DFT results

Q: What does r2SCAN+rVV10 give for the etch step H(g) → H (on the site's neighbour Ge), with the surface's Ge-Ge parted (the first reaction of H• near the Ge-Ge back bond of (*Ge)3GeH) on slab of Ge(111) whose top-layer atoms are each capped with one H (computational cell spanning 1.25 nm² in the surface plane)?
A: The newly formed Ge–H bond distance in the product state is 1.55 Å.